| Crystal | Symmetry | Method | Result |
|---|---|---|---|
| CaSc<sub>4</sub>Te<sub>6</sub> | Cmcm | r2SCAN+rVV10 | Sc 3d PDOS per atom integrated over occupied states 1.8; normalized first moment of the occupied Sc 3d projected density of states about E<sub>F</sub> -3.03 eV; Te 5s PDOS per atom integrated over occupied states 1.8; normalized first moment of the occupied Te 5s projected density of states about E<sub>F</sub> -12.11 eV; Te 5p PDOS per atom integrated over occupied states 4.8; normalized first moment of the occupied Te 5p projected density of states about E<sub>F</sub> -3.72 eV |
| SrAu<sub>5</sub> | F-43m | DFT (r2SCAN) | wavelength of the reflectance dip 500 nm; reflectance at the dip minimum 52 % |
| Mg<sub>2</sub>Pd<sub>2</sub>In | Immm | DFT (r2SCAN) | formation energy from the elements -0.55 eV per atom |
| Ta3Au2 | I4/mmm | DFT (r2SCAN) | DOS at the Fermi level 0.62 per eV per atom |
| Ti4AlBi2 | I4/mcm | DFT (r2SCAN) | density of states at the Fermi level with spin-orbit coupling 0.53 per eV per atom |
| MnRh4Al3 | Pmmm | DFT (r2SCAN) | L* value 76; a* value 0.00; CIE b* 3; metric chroma C*<sub>ab</sub> 3 |
| SrBiAuSe<sub>3</sub> | P2<sub>1</sub>/m | r2SCAN+rVV10 | shear modulus of elasticity 21.2 GPa; elastic modulus 55.5 GPa; Poisson's ratio 0.31; D<sub>calc</sub> 7.79 g/cm^3; bulk modulus under hydrostatic loading 47.5 GPa; universal anisotropy factor A<sub>U</sub> 3.0 |
| Sr2SnSi2 | Cmmm | DFT (r2SCAN) | reflectivity (450 nm) 45 %; reflectivity (550 nm) 38 %; reflectivity (633 nm) 42 %; reflectivity (650 nm) 43 % |